First-principles data

With r2SCAN+rVV10, we obtain for the hexagonal YB2(11-20)/TaN(10-10) (P-6m2) interface an ideal work of separation (W_sep) of 2.12 J/m2, a minimum atom–atom distance between film and substrate of 1.62 Å and a contact potential difference (CPD) of -2.43 eV.